optPBE-vdW gives TlAg2PBr6 [R-3] (remark: doubtful) a directionally averaged hole effective mass (harmonic mean) of 0.553 m₀.
PBEsol predicts that Co2NiGeSi2 [P4mm] has an atomic volume of 11.2 Å³/atom.
SevenNet-0 (machine-learned potential) gives Zn2CdBeO4 [R3m] a lowest optical-branch frequency at the BZ center (negative for an imaginary mode) of 43.59 cm⁻¹.
PET-OMat-S+D3(BJ) (machine-learned potential) gives Cu4Li3NaS4 [C2/m] (remark: doubtful: it relaxed to a cell whose proportions differ from the given one's by over 8%) a VRH shear modulus G of 30.48 GPa, an E_VRH of 79.02 GPa, a highest Γ-point phonon frequency of the simulation cell of 397.6 cm⁻¹, an energy of mixing ΔE_mix (reference states: NaCuS and LiCuS, both in space group P63/mmc) of -6.413 meV/atom, a Poisson's ratio (Hill) of 0.296 and a longitudinal acoustic velocity (polycrystalline average) of 4.986 km/s.
r2SCAN predicts that Tl2Y2SSe3 [P3m1] has an atomic volume of 28.4 Å³/atom.
LDA gives Al2Pd [Fm-3m] (+6.75% shear deformation between [110] and [001]) (remark: without LO-TO splitting) a highest-frequency Γ mode without LO–TO splitting of 293 cm⁻¹.
r2SCAN gives MnP-type NiSi a maximum first-shell bond length around silicon of 2.641 angstrom.
HISS+SOC predicts that SnZnInLa [Pmmm] (remark: doubtful) has a mean carrier speed at the Fermi energy of 6.871 10⁵ m/s.